Computed values

PET-MAD-S 1.6 (machine-learned potential) gives tetragonal Sn5Se4Te [I4/mmm, no. 139] an energy of formation of -0.4 eV per atom.
DFT (r2SCAN) predicts that monoclinic YScGe2O7 [C2, no. 5] has a hole mass (harmonic mean over directions) of 1.890 m_e.